Simulation summary

Task: estimate the vdW-DF result for Mn₂Cr₃GaS₈ (R3̄m, No. 166).
Answer: largest spin moment on one atom 4.222 μB

Q: What does r²SCAN give for the (110) facet of B2 ScCo (slab thickness = 10.9 Å)?
A: The largest spin moment on one atom is 1.393 μB.

Q: What does HSE06 give for a (001) film of RuInO4 (about 8 Å thick (on the ordered crystal's own axes)) (remark: not the ground state)?
A: The largest spin moment on one atom is 1.726 μB.

Task: estimate the HSE06 result for the (001) facet of VAlF₅ (Immm, No. 71) (slab thickness = 11.3 Å).
Answer: largest spin moment on one atom 2.425 μB

Q: What does GGA-PBEsol give for CuPbF₆ (P1̄, No. 2)?
A: The largest spin moment on one atom is 0.768 μB.

Q: What does GGA-PBEsol give for NiBiF₅ (C2/c, No. 15) (remark: not the ground state)?
A: The largest spin moment on one atom is 1.668 μB.

Task: estimate the GGA-PBEsol result for N(O) in BaH₄O₂Br₂ (C2/c, No. 15) (1 in every 16 substituted) (remark: doubtful: two programs disagree under PBEsol).
Answer: largest spin moment on one atom 0.274 μB

Task: estimate the PBEsol+SOC result for CuMoO4-III (P-1) (remark: not the ground state; doubtful).
Answer: largest spin moment on one atom 0.051 μB and largest orbital moment on one atom, in size 0.007 μB

Task: estimate the HSE06 result for ordered Sr₀.₅Ca₂.₅IrO₆ (P1, No. 1).
Answer: largest spin moment on one atom 1.749 μB

Task: estimate the GGA-PBEsol result for Er(Ba) in cubic barium disilicide (1 in every 8 substituted).
Answer: largest spin moment on one atom 2.377 μB

Task: estimate the LDA result for the (112̄0) facet of Ta₂NbVN₄ (P6̄m2, No. 187) (slab thickness = 7.2 Å).
Answer: largest spin moment on one atom 1.131 μB

Q: What does r²SCAN give for praseodymium oxytelluride (I4/mmm, No. 139)?
A: The largest spin moment on one atom is 1.892 μB.

Task: estimate the r²SCAN result for UPd₂S₄ (C2/c, No. 15).
Answer: largest spin moment on one atom 1.963 μB

Task: estimate the HSE06 result for the (001) facet of YRuO₃ (Pnma, No. 62) (slab thickness = 10.2 Å) (remark: doubtful: a missing or small moment may come from starting with too little spin, or none).
Answer: largest spin moment on one atom 0.716 μB

Task: estimate the DD-r2SCANH result for P substituting for O (2-fold site) in NaBiHf2O6 (R3) (1 in 18) (remark: doubtful: differences from other cells or methods may come from unequal k-meshes, smearings or other settings).
Answer: largest spin moment on one atom 0.382 μB

Task: estimate the GGA-PBEsol result for MgMnIn₄S₈ (R3m, No. 160).
Answer: largest spin moment on one atom 4.101 μB